Simulation summary

tetragonal MgSc2Ga in P4/mmm / PET-OMat-S (machine-learned potential) (remark: doubtful: it relaxed to a cell whose proportions differ from the given one's by over 8%) / formation enthalpy -0.3 eV per atom
tetragonal Ta2PdSb3 in P-4m2 / SCAN / formation enthalpy -0.1 eV per atom
NaLa2TaS6 in R3 / MACE-MPA-0+D3(BJ) (machine-learned potential) / formation enthalpy -1.7 eV per atom
tetragonal TiNi2Al3 in P4/mmm / r2SCAN+rVV10 (remark: doubtful: it includes the strain energy of another functional's geometry) / formation enthalpy -0.6 eV per atom
trigonal HfSn4S6Se4 in P3m1 / r2SCAN+D3(BJ) / formation enthalpy -0.8 eV per atom
La4NiIn3 in Pmm2 / vdW-DF2 / formation enthalpy -0.4 eV per atom
tetragonal Fe2Ga in I4/mcm / SevenNet-l3i5 (machine-learned potential) / formation enthalpy 0.1 eV per atom
Nb7W in I4/mmm / PET-MAD-S 1.6 (machine-learned potential) / formation enthalpy 0.0 eV per atom
tetragonal In4AsSb3 in I-42m / rSCAN (remark: doubtful: it includes the strain energy of another functional's geometry) / formation enthalpy -0.3 eV per atom
tetragonal LiBaInSb2 in I-4m2 / PET-OMat-S (machine-learned potential) / formation enthalpy -0.6 eV per atom
cubic Sr3CaAu in Pm-3m / vdW-DF-cx / formation enthalpy -0.2 eV per atom
trigonal Be2PbZnTe4 in P3m1 / r²SCAN / formation enthalpy -0.4 eV per atom
triclinic K2InBiIBr5 in P1 / PET-OMat-S (machine-learned potential) / formation enthalpy -1.2 eV per atom
MoVC2 in P63/mmc / rev-vdW-DF2 / formation enthalpy -0.2 eV per atom
tetragonal ZrV3N4 in I4/mmm / LDA (remark: doubtful: it includes the strain energy of another functional's geometry) / formation enthalpy -1.5 eV per atom
trigonal CoNiCuGa2 in P3m1 / LAK / formation enthalpy 0.0 eV per atom
monoclinic SrGeNb2O8 in C2/m / LDA (remark: doubtful: it includes the strain energy of another functional's geometry) / formation enthalpy -2.8 eV per atom
tetragonal Y3LiAl2 in P4/mmm / GGA-PBEsol / formation enthalpy -0.3 eV per atom
monoclinic CsK3Au2Sb2 in Pm / MACE-MPA-0 (machine-learned potential) / formation enthalpy -0.5 eV per atom
MgAu2F8 in C2/m / r2SCAN+rVV10 / formation enthalpy -1.9 eV per atom
orthorhombic Zn2CuAl in Cmmm / LDA (remark: doubtful: it includes the strain energy of another functional's geometry) / formation enthalpy 0.0 eV per atom
rhombohedral Sn7STe6 in R-3m / GGA-PBEsol / formation enthalpy -0.3 eV per atom
BaCu2In in Pmma / SevenNet-l3i5 (machine-learned potential) / formation enthalpy -0.1 eV per atom
tetragonal TaPt in P4/nmm / WC (remark: doubtful: it includes the strain energy of another functional's geometry) / formation enthalpy -0.6 eV per atom
hexagonal WPtMo2S8 in P-6m2 / vdW-DF-cx / formation enthalpy -0.8 eV per atom
cubic Mg2NiPd in Fm-3m / HSE / formation enthalpy -0.5 eV per atom
ScPtPdZn in I-4m2 / r2SCAN-L (remark: doubtful: it includes the strain energy of another functional's geometry) / formation enthalpy -0.9 eV per atom
monoclinic ScSb3Se4Te2 in Pm / r2SCAN-L (remark: doubtful: it includes the strain energy of another functional's geometry) / formation enthalpy -0.5 eV per atom
orthorhombic W2Ru3PtNi2 in Fmmm / optB86b-vdW (remark: doubtful: it includes the strain energy of another functional's geometry) / formation enthalpy -0.1 eV per atom
trigonal MoSiGe in P3212 / HSE / formation enthalpy -0.3 eV per atom
AgCuAlGaTe4 in I-4 / HSE / formation enthalpy -0.4 eV per atom
ZrS in Cmcm / HSE / formation enthalpy -1.7 eV per atom